Simulation summary

Within HSE06, orthorhombic BaY2ZnO5 in Pnma is found to have a computed least direct gap of 4.75 eV. marcasite-type osmium diphosphide in Pnnm (on the r2SCAN structure) was studied in DD-RSH-CAM with spin-orbit coupling, where its computed least direct gap equals 1.57 eV. Within rev-vdW-DF2, cotunnite-type barium hydride is found to have a computed least direct gap of 3.37 eV. triclinic K2Mo2O7 (potassium dimolybdate) in P-1 was studied in r2SCAN+D4, where its computed least direct gap equals 3.79 eV.